Relaxed structures from a DFT study of these cases:
- an O vacancy with added 2 H near the interface of amorphous HfO2 on amorphous SiO2 (model 2)
- an O vacancy near the interface of amorphous HfO2 on amorphous SiO2 (model 2)

They can include metastable forms and reference structures, such as a clean host or a free molecule. Learned potentials proposed many of the starting structures, and made any amorphous part.

A periodic cell (H2Hf40O149Si35, charge +4), relaxed in r2SCAN:
226
Lattice="11 0 0 0 11 0 0 0 24.807" pbc="T T T"
Hf 7.877 1.809 0.081
O 2.747 5.76 0.066
O 7.883 5.633 0.258
O 2.539 9.83 0.352
Hf 1.647 0.73 0.489
O 0.945 7.54 0.598
O 7.285 8.079 0.551
O 5.032 9.441 0.572
Hf 8.881 9.321 0.737
O 8.876 3.285 1.049
O 8.236 0.078 1.413
O 0.505 2.219 1.396
Hf 10.677 4.171 1.393
Hf 4.727 1.808 1.527
Hf 6.885 4.407 1.451
O 4.733 3.778 1.595
O 5.609 6.1 1.703
Hf 3.542 5.489 1.812
O 6.765 2.192 1.894
O 3.471 7.656 1.991
Hf 5.506 8.101 1.956
Hf 1.665 8.679 1.987
O 0.758 10.659 2.024
O 10.02 8.666 2.137
O 1.677 4.545 2.208
O 2.9 1.183 2.439
O 10.336 5.677 2.765
O 6.693 9.412 3.041
O 5.286 0.556 3.085
Hf 7.303 0.413 3.213
Hf 0.544 1.328 3.224
O 7.645 4.701 3.227
O 1.201 7.367 3.582
Hf 10.075 7.506 3.711
O 10.788 3.225 3.868
Hf 1.114 5.293 3.96
O 3.253 5.454 4.013
O 2.375 9.682 4.042
O 9.744 0.784 4.055
O 5.214 7.535 4.081
Hf 3.576 0.292 4.193
O 8.197 7.442 4.424
O 7.348 2.086 4.646
O 1.724 1.321 4.885
Hf 7.592 5.559 4.939
O 4.132 2.071 5.044
O 10.718 9.132 4.991
Hf 9.258 2.624 5.096
Hf 6.437 8.842 5.086
O 7.777 10.398 5.062
O 5.781 4.619 5.342
O 10.689 6.246 5.301
Hf 4.426 6.256 5.399
O 4.848 10.133 5.398
O 1.418 4.397 5.823
Hf 1.644 9.01 5.764
Hf 5.816 2.615 5.895
Hf 9.561 10.524 5.934
O 8.733 4.374 6.096
Hf 2.477 2.761 6.175
O 6.514 6.914 6.163
O 2.979 7.519 6.188
O 9.481 1.415 6.617
O 2.654 10.412 6.879
O 5.942 0.982 7.128
Hf 0.127 5.685 7.109
O 4.174 3.285 7.209
O 6.209 9.081 7.257
O 8.874 9.067 7.354
O 0.233 10.136 7.358
O 4.383 5.904 7.555
Hf 4.623 10.312 7.56
O 6.92 3.323 7.716
O 0.917 7.582 7.668
O 1.615 2.119 7.779
Hf 7.462 7.608 7.852
O 9.392 6.55 8.001
O 10.472 4.041 8.115
O 1.806 5.174 8.296
Hf 2.897 6.948 8.322
Hf 5.282 4.331 8.526
Hf 8.561 4.357 8.59
Hf 10.403 8.63 8.596
Hf 1.418 0.227 8.708
O 6.921 5.736 8.677
O 3.904 8.679 8.846
Hf 6.946 1.437 8.869
O 3.334 0.564 9.134
O 5.67 10.87 9.324
Hf 1.06 3.589 9.363
O 8.65 2.488 9.496
O 5.491 2.523 9.724
O 0.378 1.685 9.842
O 7.41 8.149 9.785
O 10.395 10.242 9.915
O 1.681 9.459 10.047
O 7.986 0.077 10.134
O 5.098 5.229 10.277
O 2.919 6.682 10.427
O 10.487 7.666 10.424
O 8.496 5.122 10.575
Hf 9.677 1.006 10.734
O 2.773 3.627 10.658
O 0.227 4.8 10.676
Hf 6.383 9.69 10.745
Hf 4.332 1.137 10.793
Hf 6.716 6.388 10.88
Hf 3.364 8.615 10.901
O 5.369 7.899 11.203
H 2.599 2.842 11.285
H 9.123 3.646 11.265
O 4.428 10.205 11.4
Hf 10.108 6.074 11.554
Hf 0.267 9.205 11.691
O 6.146 0.84 11.834
O 2.66 1.44 11.85
Hf 3.751 5.099 11.797
O 9.579 3.007 11.868
O 0.268 0.323 12.179
O 8.212 7.162 12.245
O 5.821 5.616 12.63
O 2.103 9.062 12.679
O 7.159 9.703 12.747
O 8.541 1.042 12.843
O 4.591 3.488 12.767
O 0.297 7.24 12.813
O 9.619 9.325 12.769
Si 1.505 1.108 12.941
Si 7.048 0.352 13.042
O 7.308 3.409 13.087
Si 8.697 2.653 13.222
O 2.551 5.836 13.182
Si 8.316 8.509 13.171
Si 5.899 4.183 13.439
O 1.008 2.523 13.527
O 0.049 4.977 13.638
Si 1.139 6.239 13.819
O 2.123 0.196 14.118
Si 2.186 9.59 14.275
Si 0.144 3.529 14.441
O 6.599 0.766 14.488
O 9.611 2.954 14.493
O 8.019 8.167 14.682
O 3.531 8.938 14.843
O 5.9 4.393 15.022
O 0.908 9.185 15.195
O 1.268 6.696 15.354
O 8.153 5.679 15.62
O 0.82 3.835 15.845
O 5.833 9.664 15.815
Si 5.927 0.256 15.879
O 4.435 0.862 15.995
Si 8.427 7.257 15.969
Si 4.49 8.815 16.145
Si 6.992 4.677 16.202
O 9.974 7.568 16.201
Si 0.538 7.917 16.176
O 4.988 7.314 16.413
O 7.574 3.27 16.722
O 2.487 2.207 16.993
O 6.839 0.789 17.085
O 7.503 7.657 17.223
Si 3.954 1.668 17.337
Si 1.342 3.296 17.293
O 3.743 9.364 17.446
O 6.28 5.363 17.472
O 5.135 2.743 17.627
Si 6.07 6.951 17.583
Si 6.705 2.297 17.693
O 0.987 8.132 17.704
O 0.016 2.71 18.016
O 2.018 4.406 18.265
O 3.937 0.689 18.623
Si 3.529 10.149 18.85
O 5.56 7.412 19.004
Si 0.801 8.978 19.101
O 10.406 9.806 19.087
O 7.241 2.291 19.186
O 1.971 10.073 19.194
Si 10.532 3.123 19.512
O 9.615 4.478 19.469
Si 2.114 4.332 19.902
O 4.407 9.501 20.035
O 8.166 10.923 20.103
O 9.643 1.989 20.194
Si 8.1 1.522 20.306
O 0.886 3.37 20.378
O 3.531 3.755 20.424
O 0.864 8.082 20.444
Si 5.214 8.153 20.383
Si 9.513 10.068 20.41
O 1.912 5.79 20.509
O 7.973 6.367 20.524
Si 9.146 5.28 20.8
O 9.129 8.637 20.994
O 6.547 8.514 21.221
Si 0.87 6.718 21.309
O 4.412 7.106 21.298
O 10.413 6.054 21.392
Si 7.927 7.712 21.432
O 5.977 4.145 21.528
O 10.363 10.781 21.587
O 7.419 1.937 21.719
Si 4.405 3.848 21.779
O 8.585 4.272 21.934
Si 7.237 3.464 22.28
O 4.376 2.333 22.44
O 3.878 5.081 22.713
Si 4.379 6.647 22.846
O 1.338 6.861 22.853
O 8.168 7.368 23.009
Si 10.315 0.012 23.166
O 4.109 10.638 23.17
Si 4.464 1.179 23.538
O 0.735 0.609 23.624
O 5.795 6.534 23.648
O 3.704 7.968 23.576
O 9.155 1.031 23.668
O 7.021 3.357 23.893
O 9.979 9.644 24.01
Si 7.265 6.84 24.23
Si 3.868 9.416 24.261
Si 1.287 6.321 24.383
O 5.764 1.177 24.558
O 0.193 5.13 24.608
O 3.379 1.633 24.715

A periodic cell (H2Hf40O149Si35, charge +3, net moment 1 μB), relaxed in r2SCAN:
226
Lattice="11 0 0 0 11 0 0 0 24.807" pbc="T T T"
O 3.151 1.674 0.012
Hf 7.721 1.773 0.255
O 4.945 9.429 0.443
O 2.411 9.895 0.43
O 7.26 8.113 0.469
Hf 1.421 0.757 0.646
O 0.758 7.63 0.723
O 8.727 3.336 1.018
Hf 6.696 4.539 1.065
O 5.372 6.189 1.176
Hf 8.709 9.315 1.173
O 4.598 3.843 1.429
Hf 10.539 4.206 1.428
Hf 4.546 1.866 1.603
O 0.3 2.226 1.646
Hf 3.412 5.545 1.591
O 8.266 0.217 1.677
Hf 5.419 8.083 1.804
O 6.567 2.204 2.013
O 3.386 7.761 1.957
O 1.57 4.504 2.136
Hf 1.57 8.714 2.107
O 0.659 10.681 2.224
O 9.917 8.566 2.463
O 2.756 1.274 2.591
O 7.418 5.197 2.726
O 5.119 0.323 2.909
O 10.281 5.534 2.943
O 6.785 9.266 2.887
Hf 7.092 0.413 3.299
Hf 0.667 1.382 3.514
O 3.266 5.656 3.648
O 1.173 7.32 3.672
O 5.429 7.203 3.916
Hf 1.25 5.203 3.967
Hf 10.099 7.34 3.963
O 2.293 9.691 4.131
Hf 3.627 0.233 4.281
O 10.973 3.199 4.374
Hf 7.225 5.557 4.584
O 7.577 1.815 4.71
O 10.221 0.768 4.848
O 8.249 7.342 4.797
O 7.888 10.195 4.93
O 5.526 4.462 5.044
Hf 6.475 8.654 4.972
O 1.99 1.339 5.051
O 4.466 1.948 5.05
Hf 4.282 6.055 5.324
O 10.678 8.911 5.264
O 4.928 9.995 5.29
O 10.901 5.968 5.448
O 8.138 4.109 5.509
O 2.343 4.559 5.646
Hf 9.458 2.601 5.66
Hf 1.627 8.956 5.847
Hf 6.186 2.702 5.935
Hf 9.45 10.368 6.149
Hf 2.895 2.77 6.179
O 6.274 6.738 6.16
O 3.037 7.494 6.179
O 2.787 10.358 6.885
O 6.415 9.024 7.043
O 6.005 0.93 7.053
O 8.87 1.083 7.2
O 4.513 3.132 7.275
O 10.077 3.748 7.32
Hf 0.085 5.556 7.296
O 0.296 10.13 7.477
Hf 4.859 10.255 7.489
O 4.375 5.682 7.565
O 8.999 8.872 7.593
Hf 7.467 7.434 7.747
O 0.973 7.497 7.7
O 1.814 2.173 7.768
O 7.143 3.301 7.799
O 9.345 6.312 8.034
Hf 2.989 6.869 8.188
O 1.809 5.015 8.256
Hf 1.722 0.177 8.577
Hf 7.253 1.219 8.674
Hf 5.309 4.173 8.767
Hf 8.691 4.442 8.839
O 6.946 5.597 8.832
O 3.961 8.564 8.771
Hf 10.594 8.601 8.788
O 3.605 0.537 9.087
O 6.016 10.63 9.157
Hf 1.426 3.359 9.391
O 7.104 8.118 9.529
O 0.431 1.502 9.729
O 5.833 2.409 9.727
O 10.726 4.536 9.681
O 8.646 2.546 9.885
O 1.64 9.514 9.918
O 3.385 3.458 10.014
O 8.078 0.135 10.306
O 10.209 9.911 10.307
O 5.001 5.419 10.421
O 2.657 6.732 10.387
O 10.852 7.342 10.427
H 1.68 6.777 10.486
H 8.054 2.726 10.637
Hf 4.405 1.377 10.801
O 8.571 5.393 10.781
Hf 3.466 8.803 10.797
Hf 6.546 9.648 10.822
Hf 9.914 0.837 10.903
Hf 6.715 6.51 10.919
O 5.247 7.992 11.249
O 4.531 10.374 11.268
Hf 10.433 5.367 11.498
Hf 3.533 4.813 11.635
O 2.671 1.7 11.819
O 7.866 8.032 11.831
Hf 0.224 8.905 11.835
O 6.053 1.177 12.017
O 9.988 3.344 12.005
O 0.422 0.293 12.251
O 2.169 8.929 12.587
O 8.673 1.279 12.724
O 4.809 3.747 12.7
O 6.401 5.81 12.745
O 0.281 6.973 12.785
O 7.227 10.095 12.9
Si 1.671 1.123 12.956
O 7.5 3.49 13.004
Si 7.119 0.727 13.076
O 2.667 5.819 13.134
O 9.761 9.307 13.082
Si 8.963 2.873 13.156
Si 8.252 8.792 13.192
Si 6.161 4.369 13.393
O 0.311 4.803 13.706
Si 1.263 6.155 13.832
O 2.484 0.122 13.929
O 1.14 2.325 13.896
Si 2.383 9.538 14.139
O 7.882 8.043 14.536
O 6.853 1.103 14.592
O 9.677 2.982 14.59
Si 0.242 3.432 14.629
O 3.726 8.876 14.68
O 6.091 4.376 14.996
O 1.108 9.226 15.095
O 1.353 6.725 15.336
O 8.332 5.68 15.626
O 5.924 9.888 15.673
Si 8.497 7.294 15.844
Si 6.054 0.475 15.859
O 10.027 7.743 15.917
O 4.572 1.121 15.964
Si 4.657 8.929 16.001
O 0.739 3.879 16.071
Si 0.603 7.999 16.067
Si 7.146 4.697 16.191
O 5.189 7.451 16.3
O 7.71 3.325 16.809
O 2.635 2.473 17.045
O 6.893 0.858 17.177
O 7.654 7.709 17.16
Si 4.074 1.846 17.344
O 3.82 9.485 17.255
O 6.38 5.437 17.398
Si 1.367 3.359 17.474
Si 6.202 7.025 17.497
O 0.894 8.243 17.631
Si 6.833 2.37 17.784
O 5.273 2.854 17.766
O 0.164 2.58 18.24
O 3.94 0.778 18.541
O 1.903 4.527 18.467
Si 3.604 10.219 18.69
O 5.599 7.436 18.897
Si 0.816 9.059 19.062
O 2.081 10.035 19.115
O 10.537 10.05 19.188
O 7.425 2.346 19.255
O 9.595 4.324 19.549
Si 10.585 3.028 19.697
O 4.55 9.622 19.839
Si 2.057 4.417 20.094
Si 5.226 8.228 20.24
O 8.164 10.916 20.153
Si 8.15 1.502 20.411
O 9.732 1.886 20.431
O 0.815 8.1 20.363
Si 9.488 10.015 20.422
O 3.512 3.862 20.52
O 7.85 6.224 20.51
O 9.061 8.477 20.483
O 0.884 3.402 20.598
Si 9.07 5.197 20.814
O 1.862 5.837 20.788
O 4.28 7.295 21.146
O 6.554 8.523 21.087
Si 7.913 7.68 21.238
O 10.3 6.084 21.307
Si 0.719 6.822 21.349
O 5.956 4.14 21.593
O 7.367 1.915 21.766
Si 4.378 3.961 21.877
O 10.112 10.416 21.863
O 8.56 4.225 22.01
Si 7.198 3.429 22.34
O 4.229 2.488 22.605
O 3.934 5.277 22.738
Si 4.323 6.874 22.707
O 8.249 7.564 22.827
O 0.953 7.12 22.92
O 3.887 10.755 23.191
O 5.801 6.957 23.341
Si 10.048 10.856 23.404
O 3.499 8.074 23.48
Si 4.253 1.27 23.64
O 0.428 0.584 23.823
O 8.841 0.878 23.767
O 6.894 3.302 23.942
Si 7.263 7.052 23.993
Si 3.687 9.49 24.248
Si 0.993 6.474 24.411
O 9.786 9.603 24.423
O 5.554 1.221 24.661
O 10.912 5.271 24.666
O 7.725 5.687 24.661
O 2.452 5.851 24.749

A periodic cell (H2Hf40O149Si35, charge +3, net moment 1 μB), relaxed in r2SCAN:
226
Lattice="11 0 0 0 11 0 0 0 24.807" pbc="T T T"
O 3.149 1.673 0.004
Hf 7.72 1.775 0.254
O 4.952 9.428 0.446
O 2.417 9.895 0.431
O 7.257 8.108 0.472
Hf 1.423 0.753 0.645
O 0.762 7.63 0.71
O 8.731 3.334 1.016
Hf 6.699 4.535 1.067
O 5.378 6.186 1.181
Hf 8.71 9.309 1.17
O 4.6 3.84 1.422
Hf 10.542 4.203 1.43
Hf 4.549 1.864 1.594
O 0.303 2.224 1.645
Hf 3.416 5.542 1.589
O 8.26 0.209 1.671
Hf 5.421 8.08 1.811
O 6.567 2.204 2.007
O 3.388 7.756 1.95
O 1.573 4.502 2.137
Hf 1.573 8.707 2.103
O 0.669 10.677 2.225
O 9.92 8.557 2.46
O 2.763 1.277 2.587
O 7.427 5.19 2.724
O 5.123 0.317 2.894
O 6.789 9.256 2.891
O 10.286 5.523 2.953
Hf 7.093 0.401 3.299
Hf 0.683 1.384 3.513
O 3.274 5.656 3.64
O 1.179 7.311 3.668
O 5.428 7.197 3.926
Hf 1.262 5.191 3.973
Hf 10.107 7.334 3.963
O 2.316 9.671 4.12
Hf 3.64 0.221 4.273
O 0.007 3.196 4.393
Hf 7.241 5.532 4.586
O 7.589 1.805 4.702
O 10.229 0.762 4.828
O 8.257 7.325 4.8
O 7.888 10.181 4.931
O 2.006 1.321 5.048
O 5.541 4.436 5.035
Hf 6.479 8.636 4.984
O 4.486 1.919 5.067
Hf 4.29 6.019 5.325
O 10.692 8.906 5.263
O 4.953 10.007 5.288
O 8.159 4.091 5.518
O 10.921 5.966 5.456
O 2.397 4.545 5.633
Hf 9.477 2.586 5.672
Hf 1.646 8.937 5.833
Hf 6.208 2.675 5.947
Hf 9.454 10.37 6.135
Hf 2.915 2.751 6.183
O 6.29 6.691 6.163
O 3.045 7.469 6.177
O 2.787 10.328 6.883
O 6.053 0.927 7.075
O 6.381 8.972 7.055
O 8.902 1.083 7.177
O 4.53 3.125 7.28
O 10.095 3.752 7.336
Hf 0.073 5.563 7.309
O 0.285 10.108 7.496
Hf 4.878 10.268 7.49
O 4.389 5.674 7.583
O 8.964 8.863 7.559
Hf 7.465 7.38 7.747
O 0.979 7.5 7.713
O 1.82 2.156 7.762
O 7.166 3.281 7.809
O 9.372 6.335 8.09
O 1.803 5.012 8.248
Hf 2.998 6.865 8.184
Hf 1.725 0.156 8.59
Hf 7.288 1.263 8.736
Hf 10.547 8.577 8.739
Hf 5.321 4.166 8.779
O 3.952 8.555 8.794
Hf 8.713 4.334 8.887
O 6.967 5.549 8.864
O 3.621 0.516 9.05
O 6.035 10.636 9.156
Hf 1.433 3.346 9.382
O 7.092 8.077 9.523
O 0.479 1.482 9.749
O 5.83 2.402 9.733
O 10.753 4.538 9.745
O 8.814 2.51 9.839
O 3.378 3.446 10.023
O 1.657 9.534 9.983
O 10.204 9.912 10.246
O 8.05 0.107 10.339
O 4.998 5.396 10.441
O 2.663 6.72 10.392
O 10.859 7.358 10.439
H 1.688 6.784 10.48
Hf 9.865 0.827 10.843
Hf 4.409 1.348 10.774
O 8.591 5.41 10.815
Hf 3.473 8.783 10.819
Hf 6.54 9.606 10.792
Hf 6.715 6.481 10.93
H 9.29 3.177 11.107
O 4.557 10.348 11.245
O 5.251 7.96 11.267
Hf 10.449 5.57 11.455
Hf 3.501 4.821 11.636
O 2.684 1.632 11.789
O 7.889 8.013 11.82
Hf 0.246 9.004 11.821
O 9.809 3.353 11.978
O 5.972 1.214 12.08
O 0.397 0.297 12.231
O 2.178 8.982 12.613
O 8.617 1.27 12.731
O 4.736 3.803 12.777
O 6.411 5.81 12.766
O 0.277 7.086 12.815
Si 1.655 1.126 12.921
O 7.174 10.074 12.873
O 9.735 9.378 13.033
Si 7.061 0.7 13.078
O 2.625 5.847 13.126
Si 8.838 2.832 13.233
O 7.406 3.475 13.17
Si 8.248 8.807 13.167
Si 6.086 4.414 13.468
O 0.239 4.865 13.641
O 1.127 2.409 13.754
Si 1.233 6.205 13.828
O 2.411 0.166 13.979
Si 2.363 9.575 14.172
O 7.899 8.069 14.524
O 6.864 1.044 14.615
O 9.703 2.987 14.56
Si 0.253 3.481 14.559
O 3.709 8.921 14.718
O 5.988 4.486 15.068
O 1.088 9.234 15.119
O 1.325 6.727 15.347
O 8.292 5.706 15.639
O 5.923 9.863 15.731
Si 8.478 7.32 15.845
Si 6.051 0.451 15.886
O 10.012 7.75 15.942
O 4.566 1.097 15.967
O 0.787 3.913 15.989
Si 4.636 8.927 16.042
Si 0.586 8.006 16.086
Si 7.1 4.742 16.226
O 5.155 7.441 16.332
O 7.663 3.34 16.78
O 2.607 2.449 17.01
O 6.879 0.87 17.199
O 7.631 7.752 17.152
Si 4.051 1.841 17.331
O 3.808 9.483 17.301
Si 1.368 3.386 17.417
O 6.398 5.471 17.478
Si 6.194 7.059 17.527
O 0.89 8.245 17.648
O 5.237 2.868 17.744
Si 6.8 2.392 17.777
O 0.12 2.655 18.16
O 1.931 4.536 18.415
O 3.921 0.796 18.548
Si 3.583 10.239 18.722
O 5.605 7.513 18.916
Si 0.8 9.074 19.071
O 2.054 10.064 19.129
O 7.389 2.387 19.249
O 10.514 10.057 19.177
O 9.564 4.366 19.522
Si 10.559 3.071 19.635
O 4.516 9.66 19.891
Si 2.057 4.43 20.048
O 8.149 10.943 20.127
Si 5.213 8.27 20.273
Si 8.138 1.53 20.383
O 9.72 1.915 20.362
O 0.801 8.124 20.378
Si 9.467 10.038 20.413
O 0.87 3.422 20.527
O 3.499 3.867 20.504
O 7.827 6.255 20.515
O 9.036 8.503 20.489
O 1.848 5.851 20.734
Si 9.049 5.224 20.803
O 6.537 8.559 21.128
O 4.277 7.303 21.152
O 10.289 6.1 21.293
Si 0.714 6.825 21.336
Si 7.895 7.706 21.253
O 5.944 4.137 21.588
O 7.379 1.927 21.754
O 10.096 10.449 21.849
Si 4.364 3.958 21.864
O 8.548 4.245 21.994
Si 7.194 3.438 22.334
O 4.215 2.483 22.589
O 3.916 5.274 22.722
Si 4.319 6.868 22.71
O 8.244 7.57 22.837
O 0.966 7.097 22.908
O 3.889 10.75 23.19
O 5.8 6.933 23.342
Si 10.043 10.863 23.398
O 3.504 8.07 23.488
Si 4.249 1.269 23.631
O 0.431 0.575 23.821
O 8.846 0.891 23.765
O 6.897 3.305 23.935
Si 7.26 7.045 23.999
Si 3.694 9.488 24.252
Si 0.998 6.467 24.406
O 9.773 9.606 24.41
O 5.553 1.226 24.648
O 10.915 5.268 24.667
O 7.732 5.684 24.665
O 2.455 5.843 24.747

A periodic cell (H2Hf40O149Si35, charge +3, net moment 1 μB), relaxed in r2SCAN:
226
Lattice="11 0 0 0 11 0 0 0 24.807" pbc="T T T"
O 3.176 1.671 -0.001
Hf 7.734 1.756 0.236
O 4.966 9.425 0.44
O 2.426 9.891 0.409
O 7.302 8.141 0.48
Hf 1.446 0.757 0.624
O 0.776 7.617 0.726
O 8.755 3.312 0.999
Hf 8.823 9.332 1.042
Hf 6.719 4.52 1.082
O 5.407 6.184 1.211
O 4.618 3.835 1.445
Hf 10.562 4.195 1.418
O 8.253 0.161 1.648
Hf 4.567 1.857 1.591
O 0.328 2.221 1.618
Hf 3.442 5.542 1.614
Hf 5.431 8.091 1.819
O 6.593 2.188 1.98
O 3.41 7.775 1.969
O 1.596 4.5 2.133
Hf 1.591 8.716 2.102
O 0.662 10.672 2.189
O 9.886 8.575 2.442
O 2.767 1.259 2.576
O 7.432 5.136 2.759
O 5.127 0.354 2.931
O 10.297 5.546 2.908
O 6.682 9.273 2.969
Hf 7.103 0.372 3.295
Hf 0.682 1.379 3.487
O 3.268 5.689 3.662
O 1.167 7.333 3.653
Hf 10.081 7.34 3.938
Hf 1.256 5.22 3.95
O 5.442 7.158 3.958
O 2.294 9.701 4.125
Hf 3.633 0.241 4.295
O 10.951 3.193 4.309
Hf 7.185 5.567 4.597
O 7.556 1.797 4.695
O 10.213 0.751 4.786
O 8.234 7.332 4.776
O 7.88 10.176 4.949
O 1.992 1.363 5.036
Hf 6.449 8.651 5.012
O 4.475 1.94 5.079
O 5.492 4.463 5.087
O 10.685 8.893 5.258
O 4.909 9.998 5.335
O 10.892 5.969 5.419
Hf 4.254 6.062 5.374
O 8.074 4.083 5.518
Hf 9.439 2.597 5.589
O 2.343 4.553 5.622
Hf 1.645 8.949 5.838
Hf 6.193 2.714 5.946
Hf 9.47 10.362 6.118
Hf 2.906 2.777 6.185
O 6.266 6.748 6.209
O 3.013 7.489 6.214
O 2.783 10.373 6.877
O 6.036 0.923 7.092
O 8.912 1.096 7.138
O 6.386 9.035 7.099
O 10.069 3.731 7.249
O 4.518 3.125 7.298
Hf 0.072 5.528 7.263
O 0.302 10.14 7.455
Hf 4.836 10.253 7.541
O 8.99 8.877 7.594
O 4.37 5.696 7.651
O 0.934 7.466 7.742
O 1.804 2.158 7.754
O 7.137 3.301 7.829
Hf 7.444 7.447 7.795
O 9.31 6.276 7.985
O 1.817 4.976 8.176
Hf 2.94 6.832 8.308
Hf 1.707 0.187 8.565
H 9.529 2.102 8.633
Hf 7.228 1.232 8.693
Hf 5.326 4.177 8.796
Hf 8.688 4.456 8.838
O 6.967 5.606 8.849
O 3.881 8.622 8.813
Hf 10.589 8.603 8.767
O 3.602 0.526 9.055
O 6.03 10.667 9.257
O 9.022 2.361 9.44
Hf 1.486 3.389 9.384
O 10.749 4.595 9.587
O 7.059 8.127 9.577
O 0.565 1.538 9.79
O 5.873 2.385 9.752
O 1.484 9.476 9.945
O 3.422 3.486 9.987
O 10.191 10.085 10.237
O 8.221 0.065 10.387
O 2.845 6.655 10.376
O 10.61 7.407 10.443
O 5.144 5.329 10.504
Hf 4.428 1.279 10.763
O 8.614 5.333 10.799
Hf 3.429 8.61 10.845
Hf 6.463 9.62 10.941
Hf 9.98 1.041 10.989
Hf 6.774 6.485 10.962
H 1.464 4.427 11.25
O 5.256 7.954 11.341
O 4.441 10.29 11.267
Hf 10.513 5.45 11.389
Hf 3.521 4.885 11.599
O 2.766 1.663 11.837
Hf 0.214 8.927 11.814
O 6.159 0.95 11.877
O 9.959 3.163 11.879
O 7.887 8.039 11.852
O 0.464 0.326 12.254
O 2.131 8.942 12.613
O 4.797 3.832 12.73
O 0.324 7.005 12.723
O 8.675 1.231 12.807
O 6.514 5.833 12.806
Si 1.728 1.135 12.96
O 7.468 3.451 12.984
O 7.23 10.039 13.003
Si 7.132 0.672 13.09
Si 8.935 2.859 13.108
O 9.781 9.321 13.084
O 2.699 5.854 13.155
Si 8.286 8.765 13.225
Si 6.172 4.389 13.407
O 0.3 4.832 13.609
O 1.176 2.373 13.84
Si 1.274 6.178 13.796
O 2.481 0.13 13.973
Si 2.362 9.544 14.165
O 6.705 1.136 14.538
O 9.688 3.042 14.515
Si 0.256 3.472 14.557
O 7.935 7.996 14.559
O 3.696 8.858 14.702
O 6.129 4.38 15.013
O 1.098 9.239 15.136
O 1.319 6.725 15.308
O 8.376 5.664 15.695
O 5.902 9.878 15.653
Si 5.989 0.468 15.836
Si 8.519 7.278 15.893
O 4.501 1.082 15.974
O 0.764 3.925 15.996
O 10.035 7.759 15.996
Si 4.644 8.916 16.012
Si 0.613 7.994 16.088
Si 7.166 4.692 16.22
O 5.182 7.442 16.317
O 7.713 3.313 16.837
O 2.592 2.46 17.038
O 6.859 0.856 17.132
O 7.646 7.714 17.181
Si 4.031 1.838 17.343
O 3.833 9.483 17.279
Si 1.349 3.399 17.419
O 6.386 5.435 17.421
Si 6.199 7.022 17.513
O 0.953 8.203 17.649
O 5.24 2.851 17.726
Si 6.797 2.356 17.77
O 0.11 2.656 18.16
O 1.911 4.547 18.424
O 3.922 0.788 18.56
Si 3.606 10.223 18.709
O 5.605 7.449 18.913
Si 0.834 9.039 19.063
O 2.083 10.034 19.131
O 10.535 10.011 19.144
O 7.345 2.309 19.257
O 9.564 4.363 19.532
Si 10.557 3.066 19.636
O 4.552 9.631 19.862
Si 2.058 4.418 20.053
O 8.176 10.91 20.136
Si 5.238 8.239 20.257
Si 8.14 1.497 20.388
O 9.713 1.908 20.351
O 0.825 8.102 20.38
Si 9.512 10.025 20.399
O 0.87 3.409 20.53
O 3.505 3.854 20.499
O 7.851 6.253 20.534
O 9.085 8.494 20.539
Si 9.068 5.218 20.819
O 1.867 5.832 20.761
O 6.562 8.545 21.109
O 4.306 7.288 21.158
O 10.311 6.083 21.317
Si 7.92 7.703 21.269
Si 0.735 6.813 21.351
O 5.96 4.119 21.574
O 7.404 1.909 21.77
O 10.181 10.491 21.8
Si 4.379 3.948 21.853
O 8.562 4.234 22.006
Si 7.207 3.426 22.332
O 4.234 2.474 22.58
O 3.943 5.261 22.724
Si 4.341 6.858 22.716
O 0.993 7.097 22.92
O 8.254 7.573 22.858
O 3.908 10.745 23.18
O 5.815 6.928 23.37
Si 10.125 10.88 23.352
O 3.523 8.064 23.481
Si 4.271 1.262 23.622
O 0.47 0.665 23.778
O 8.856 0.801 23.779
O 6.913 3.302 23.935
Si 7.275 7.048 24.025
Si 3.71 9.483 24.241
O 9.966 9.579 24.334
Si 1.031 6.462 24.416
O 5.573 1.215 24.639
O 10.957 5.252 24.657
O 7.756 5.694 24.702
O 2.497 5.858 24.764
